DFT results

CaBiO(CO3)F (Pca21) was studied in HSE06, where its calculated energy band gap equals 4.16 eV.
Within r2SCAN+rVV10, CsY2Te3 (P63/mmc) is found to have a ρ of 5.47 g/cm^3, an E_coh of 4.46 eV/atom and a DOS at the Fermi level of 0.281 per eV per atom.
CaTa2O5(OH)2 (Amm2) was studied in HSE06, where its calculated energy band gap equals 3.93 eV.
Within r2SCAN+rVV10, Na5Bi6Te12 (P2/m) is found to have a net magnetization of 0.00 Bohr magnetons per atom.
The (001) face of Y3Cu4Si4 (Immm) was studied in r2SCAN, where its specific surface energy equals 1.67 J/m^2.
Within LDA, the (11-20) face of La6Rh5 (P-31m) is found to have a specific surface energy of 1.08 J/m^2.
Within r2SCAN, the (100) face of SnTa4O11 (P2/c) is found to have a specific surface energy of 0.49 J/m^2.
V2W (P-3m1) was studied in r2SCAN (remark: the magnetic order is undecided), where its site magnetic moment (max.) equals 0.18 Bohr magnetons, its volume magnetization μ_0M equals 0.10 T, its Fermi-level spin polarization magnitude equals 12 % and its energy of the lowest non-ferromagnetic order relative to the ferromagnetic state equals 0.0 meV per magnetic atom.
NaAgP6O16 (P1) was studied in a fit to the RPA's screening (on r2SCAN's bands), where its inverse screening length μ equals 1.41 Å⁻¹.
KGeTaO5 (Pna2_1) was studied in r2SCAN, where its bulk elastic modulus equals 70 GPa.
Within r2SCAN, the (110) face of MnIrB2 (Amm2) is found to have a specific surface energy of 1.43 J/m^2.
Rh2Ge3Te3 (P-1) was studied in HSE06, where its calculated energy band gap equals 0.00 eV.
Within r2SCAN, the (001) face of ZnAl16Sn7O32 (Pm) is found to have a specific surface energy of 1.01 J/m^2.
Within r2SCAN, NaCaLaWO6 (P2_1) is found to have a volume per atom of 13.4 Å3/atom.
Mg4ZnS5 (I4/m) was studied in r2SCAN, where its ΔE_f equals -1.47 eV/atom.
Zr5CTe3 (Pmm2) was studied in r2SCAN, where its net magnetization equals 0.00 Bohr magnetons per atom.